{"compound": "RhZnBi₄", "space_group": "P4/mmm, No. 123", "method": "LDA", "remark": "doubtful", "density of states within about 0.4 eV of the Fermi level [states/eV per atom]": 0.394}
{"compound": "TiMnCoPt", "space_group": "F-43m, No. 216", "system": "Nb_Ti, 1 in 8", "method": "r²SCAN", "density of states within about 0.4 eV of the Fermi level [states/eV per atom]": 0.490, "spin polarisation near the Fermi level [%]": 41.28, "net spin moment of the cell [μB]": 47.98, "largest spin moment on one atom [μB]": 3.885}
{"compound": "TaW3N4", "space_group": "Pmm2", "method": "r2SCAN+D3(BJ)+SOC", "density of states within about 0.4 eV of the Fermi level [states/eV per atom]": 0.442}
{"compound": "PtSTe", "space_group": "C2/m, No. 12", "system": "Oᵢ (q = 0), 36-atom cell", "method": "rVV10", "density of states within about 0.4 eV of the Fermi level [states/eV per atom]": 0.279}
{"compound": "MnO₂", "space_group": "Pnnm, No. 58", "system": "Liᵢ (q = 0), 24-atom cell", "method": "GGA-PBEsol", "density of states within about 0.4 eV of the Fermi level [states/eV per atom]": 0.234, "net spin moment of the cell [μB]": 0.044, "largest spin moment on one atom [μB]": 2.277}
{"compound": "Sc₅Pd₄Si₆", "space_group": "C2/m, No. 12", "system": "Ti_Sc (12-fold site), 1 in 10", "method": "GGA-PBEsol", "density of states within about 0.4 eV of the Fermi level [states/eV per atom]": 0.345}
{"compound": "PtCo₂Cu₂Al₅", "space_group": "C2/m, No. 12", "method": "GGA-PBEsol", "density of states within about 0.4 eV of the Fermi level [states/eV per atom]": 0.428}
{"compound": "MgHf12In3", "space_group": "P4/mmm", "system": "neutral In-on-Hf antisite (site 2 of 5), 32-atom cell", "method": "GGA-PBEsol", "density of states within about 0.4 eV of the Fermi level [states/eV per atom]": 0.841}